Simulation summary

r2SCAN+rVV10 run on orthorhombic ordered BaTe0.25Se0.5S0.25 (Imma), (0 1 3) facet, outermost layer half a layer of Ba, subsurface Se3S, from the bulk band edges finished: ionization energy = 3.79 eV
HSE06 run on monoclinic Nb1 O4 Tb1 (C2/c), (1 1 0) facet, outermost layer TbO, subsurface O, from the bulk band edges (remark: 4f levels left out) finished: ionization energy = 6.31 eV
r2SCAN+U run on mullite-type Bi2Fe2Ga2O9, (1 0 0) facet, outermost layer Bi, subsurface GaO, from the bulk band edges finished: ionization energy = 4.72 eV
HSE06 run on tetragonal Ca3 Mn2 O6 (I4/mmm), (0 0 1) facet, outermost layer Ca, subsurface O, from the bulk band edges finished: ionization energy = 4.04 eV
r2SCAN+rVV10 run on monoclinic Ag1 In1 Mg2 Se4 (Cm), (0 0 1) facet, outermost layer Mg, subsurface Se, from the bulk band edges finished: ionization energy = 4.93 eV
r2SCAN run on kukharenkoite-(La) (Ba2La(CO3)3F), (0 1 3) facet, outermost layer F, subsurface 4 O, from the bulk band edges finished: ionization energy = 6.28 eV
r2SCAN run on orthorhombic In2 Pb1 S4 (Pnma), (1 0 0) facet, outermost layer Pb, subsurface S, from the bulk band edges finished: ionization energy = 5.43 eV
HSE06 run on monoclinic H1 K1 O1 (P21/c), (0 0 1) facet, outermost layer H, subsurface O, from the bulk band edges finished: ionization energy = 5.41 eV